[DFT-PBE] HfCrCSi [R3m], 6 GPa: electronic DOS in a window of about ±0.2 eV centered on the Fermi energy = 0.529 states/eV per atom, average electron speed at the Fermi level = 2.367 10⁵ m/s
[MS2] Ag3Cu2NiSn2 [Pmm2], (010) in-plane biaxial strain of -1.5%: electronic DOS in a window of about ±0.2 eV centered on the Fermi energy = 0.345 states/eV per atom
[rSCAN] TaGe [P6_3/mmc]: electronic DOS in a window of about ±0.2 eV centered on the Fermi energy = 0.787 states/eV per atom, average electron speed at the Fermi level = 4.391 10⁵ m/s
[rev-vdW-DF2] FeSe [P4/nmm], (001) in-plane biaxial strain of -0.5% (remark: doubtful): electronic DOS in a window of about ±0.2 eV centered on the Fermi energy = 0.765 states/eV per atom, average electron speed at the Fermi level = 2.462 10⁵ m/s, E_strained − E_unstrained = 0.512 meV atom⁻¹, half-trace of the in-plane stress tensor (compression negative) = -0.752 GPa
[r2SCAN+rVV10] SrZrPt2Bi2 [R3m], (0001) in-plane biaxial strain of +2.25% (remark: doubtful): electronic DOS in a window of about ±0.2 eV centered on the Fermi energy = 0.069 states/eV per atom
[DFT (LDA)] MgZnCu [Imma], +1.2% uniaxial deformation along [100]: electronic DOS in a window of about ±0.2 eV centered on the Fermi energy = 0.231 states/eV per atom
[DFT (r2SCAN)] Sn3SiGe4 [R3], +2% biaxial strain in the (0001) plane, other dimensions held: electronic DOS in a window of about ±0.2 eV centered on the Fermi energy = 0.289 states/eV per atom, E_strained − E_unstrained = 6.649 meV atom⁻¹, half-trace of the in-plane stress tensor (compression negative) = 2.234 GPa
[PBE+D3(BJ)] TaTiS2Se2 [C2/m], (100) in-plane biaxial strain of -1.5%: electronic DOS in a window of about ±0.2 eV centered on the Fermi energy = 0.410 states/eV per atom, E_strained − E_unstrained = 5.229 meV atom⁻¹, half-trace of the in-plane stress tensor (compression negative) = -2.765 GPa
[PBE+D3(BJ)] AlB3Sb4 [P-6m2] (remark: doubtful): electronic DOS in a window of about ±0.2 eV centered on the Fermi energy = 0.286 states/eV per atom
[revPBE] Cu [Fm-3m]: electronic DOS in a window of about ±0.2 eV centered on the Fermi energy = 0.310 states/eV per atom, average electron speed at the Fermi level = 10.79 10⁵ m/s, VRH shear modulus G = 46.71 GPa, Hill-averaged Young's modulus = 124.8 GPa, elastic stiffness coefficient c11 = 158.8 GPa, elastic stiffness coefficient c12 = 110.5 GPa; vs experiment: shear modulus 48 GPa (polycrystal, 293 K), Young's modulus 124 GPa (bulk), C11 168.4 GPa (single crystal, 300 K, adiabatic), C12 121.4 GPa (A1, single crystal, 298 K, adiabatic)
[DFT-PBE] PdAuSn8 [C222], (001) plane strained biaxially by +1.5%, remaining dimensions unchanged (remark: doubtful): electronic DOS in a window of about ±0.2 eV centered on the Fermi energy = 0.442 states/eV per atom
[BLYP] Ti2CuAl [P4/mmm]: electronic DOS in a window of about ±0.2 eV centered on the Fermi energy = 1.133 states/eV per atom, average electron speed at the Fermi level = 2.978 10⁵ m/s
[DFT-PBE] rock-salt NbN (remark: doubtful): electronic DOS in a window of about ±0.2 eV centered on the Fermi energy = 0.435 states/eV per atom
[DFT-PBEsol] TiTaSiGe [Pmmm]: electronic DOS in a window of about ±0.2 eV centered on the Fermi energy = 0.492 states/eV per atom
[rVV10] SbBN2 [Pmma]: electronic DOS in a window of about ±0.2 eV centered on the Fermi energy = 0.473 states/eV per atom
[WC] ZnGa2PbO6 [P-6m2] (remark: doubtful): electronic DOS in a window of about ±0.2 eV centered on the Fermi energy = 0.207 states/eV per atom
[DFT-PBE] NbWMo6 [Pmmm]: electronic DOS in a window of about ±0.2 eV centered on the Fermi energy = 0.515 states/eV per atom
[DFT-PBEsol] trigonal Ti2C [R-3m], (10-10) in-plane biaxial strain of -1%: electronic DOS in a window of about ±0.2 eV centered on the Fermi energy = 0.589 states/eV per atom, average electron speed at the Fermi level = 3.018 10⁵ m/s, E_strained − E_unstrained = 3.196 meV atom⁻¹, half-trace of the in-plane stress tensor (compression negative) = -3.080 GPa
[RPBE] MnHgSSe [P3m1] (remark: doubtful): electronic DOS in a window of about ±0.2 eV centered on the Fermi energy = 0.040 states/eV per atom, spin polarisation near the Fermi level = 38.75 %
[PBE+D3] ordered CdS0.5Se0.5 [P4/mmm], 4 GPa: electronic DOS in a window of about ±0.2 eV centered on the Fermi energy = 0.097 states/eV per atom
[DFT-PBE] CoCuSi4 [R-3m]: electronic DOS in a window of about ±0.2 eV centered on the Fermi energy = 0.288 states/eV per atom
[DFT-PBE] TaNbMoP3 [R3]: electronic DOS in a window of about ±0.2 eV centered on the Fermi energy = 0.420 states/eV per atom
[DFT-PBE] MnVN2 [R-3m]: electronic DOS in a window of about ±0.2 eV centered on the Fermi energy = 0.703 states/eV per atom, average electron speed at the Fermi level = 3.528 10⁵ m/s, spin polarisation near the Fermi level = 9.72 %, largest local spin magnetic moment μ_spin = 2.636 μB
[optB86b-vdW] PdNiSi4 [R-3m], keeping the CoNiSi4 lattice: electronic DOS in a window of about ±0.2 eV centered on the Fermi energy = 0.312 states/eV per atom
[DFT (LDA)] HfNbC2 [R-3m]: electronic DOS in a window of about ±0.2 eV centered on the Fermi energy = 0.281 states/eV per atom
[WC] Ti3Co3Ge2Si [P-6]: electronic DOS in a window of about ±0.2 eV centered on the Fermi energy = 0.778 states/eV per atom
[revTPSS] TlVCSn [P3m1]: electronic DOS in a window of about ±0.2 eV centered on the Fermi energy = 0.606 states/eV per atom, average electron speed at the Fermi level = 2.516 10⁵ m/s
[DFT-PBE] RuCoAl2 [I4/mmm]: electronic DOS in a window of about ±0.2 eV centered on the Fermi energy = 0.541 states/eV per atom
[DFT (LDA)] CoPSe3 [R-3] (remark: doubtful: the average over energy may be far from the value at the Fermi level itself, and can even change the other way): electronic DOS in a window of about ±0.2 eV centered on the Fermi energy = 0.241 states/eV per atom
[DFT (r2SCAN)] NiSi2 [I4/mcm], (001) in-plane biaxial strain of +0.8%: electronic DOS in a window of about ±0.2 eV centered on the Fermi energy = 0.261 states/eV per atom, E_strained − E_unstrained = 1.908 meV atom⁻¹, half-trace of the in-plane stress tensor (compression negative) = 3.068 GPa
[RPBE] L12 ScPd3: electronic DOS in a window of about ±0.2 eV centered on the Fermi energy = 0.622 states/eV per atom, average electron speed at the Fermi level = 3.808 10⁵ m/s
[revTPSS] Mg2AgSn2 [I41/amd], on the lattice of Li2AgSn2: electronic DOS in a window of about ±0.2 eV centered on the Fermi energy = 0.383 states/eV per atom